With r2SCAN+rVV10, we obtain for rock salt AlN with Ga on 12.5% of the cation sites and Lu on 12.5% of the cation sites (stress-free, one quasi-random Al36Ga6Lu6N48 cell) (remark: this method missed its lab check) a total energy relative to the wurtzite structure of 363.1 meV per formula unit.

Calculations on the band of the C-C stretch of CH3 bonded to C (the lower in wavenumber of 2 such; one mode per cell) at the reacting site after the step O-H* + Ru(EtCp)(dmpd) → O-Ru(dmpd)* + EtCpH (dmpd = 2,4-dimethylpentadienyl) on OH-terminated α-cristobalite SiO$_{2}$(101) with 4.9 single Si-OH groups per nm² (1.6 nm² supercell) with r2SCAN+rVV10 (remark: such values missed their lab check in r2SCAN+rVV10; the product may have lower forms) yield a harmonic frequency of 883 cm⁻¹.

With PBEsol on HSE06 geometries, we obtain for Hf on Zr's site next to interstitial O in monoclinic ZrO2 (space group P21/c) (charge +1, spin 1/2, about C1 symmetry, nucleus: Zr with 8 O at 2.07 to 2.58 Å, 2.58 Å from the atom with the most spin) (remark: this charge is never the stable one; the isotropic part is numerically unsure by about 3 MHz; the isotropic part lacks core polarization) an isotropic component of the ⁹¹Zr hyperfine tensor of 2.43 MHz.

Calculations on an N atom (in F2HN, which has no bond to the surface; bonded to H and 2 F; donating an H bond to N) of reacted NF3 (split into F2HN (with H from the slab, with no bond to the surface) and F (on Ti)) on TiN(111), with a full layer of NH in the places of the next N (coverage 1.08 per nm²) with PBEsol ΔSCF on r2SCAN+rVV10 geometries (remark: not checked against measurements; an idealized termination; other products may be lower; a charge-transfer final state, so the main line may lie higher) yield a shift in N 1s core ionisation energy (binding energy plus adsorbate-free surface work function) relative to nitrogen attached to 3 F in NF$_{3}$ gas of -9.30 eV.